DFT results

Task: estimate the DFT (LDA) result for CoAg₄Sn (C2/m) (remark: doubtful: it includes the strain energy of another functional's geometry).
Answer: formation energy per atom 0.2 eV atom⁻¹

Q: What does DFT-PBEsol give for CsRbMg₃SiAs₄ (P2) (remark: without LO-TO splitting)?
A: The highest phonon wavenumber at q = 0 (without LO–TO splitting) is 371 1/cm.